DFT results

HfTiV4 [F-43m] by r²SCAN+D3(BJ)-ATM -> density of states N(E) averaged over approximately E_F ± 0.2 eV 2.413 states/eV per atom
Sb3GaN2As2 [Amm2] by vdW-DF2 -> density of states N(E) averaged over approximately E_F ± 0.2 eV 0.156 states/eV per atom
MgNiP [P63/mmc] by GGA-PBEsol -> density of states N(E) averaged over approximately E_F ± 0.2 eV 0.557 states/eV per atom, Voigt–Reuss–Hill shear modulus 41.33 GPa, aggregate Young's modulus Y (VRH) 109.7 GPa, elastic tensor component C11 252.6 GPa, elastic tensor component C12 118.8 GPa, elastic tensor component C13 55.63 GPa
IrCu2 [C2/m] by GGA-PBEsol -> density of states N(E) averaged over approximately E_F ± 0.2 eV 1.185 states/eV per atom
Sn2PbSi5 [Cmm2] by DFT-LDA -> density of states N(E) averaged over approximately E_F ± 0.2 eV 0.082 states/eV per atom
NbInSn [Cmcm], on the lattice of ZrInSn by HSE06 hybrid DFT -> density of states N(E) averaged over approximately E_F ± 0.2 eV 0.269 states/eV per atom
In3BN2P2 [Pm], on the lattice of Ga3BN2P2 by rSCAN -> density of states N(E) averaged over approximately E_F ± 0.2 eV 0.045 states/eV per atom
ScPtP [P-6m2] by GGA-PBEsol -> density of states N(E) averaged over approximately E_F ± 0.2 eV 0.414 states/eV per atom, Fermi-surface average of v_F 5.305 10⁵ m/s, Voigt–Reuss–Hill shear modulus 46.15 GPa, aggregate Young's modulus Y (VRH) 125.2 GPa, elastic tensor component C11 281.6 GPa, elastic tensor component C12 215.8 GPa